Within HSE06, monoclinic silyl rubidium (RbSiH3) [P2_1/m] is found to have a calculated Eg (direct) of 3.08 eV.
monoclinic B1 Bi2 S5 Tl1 [P2_1/m] was studied in r2SCAN+rVV10, where its V/N equals 23.8 Å³ per atom.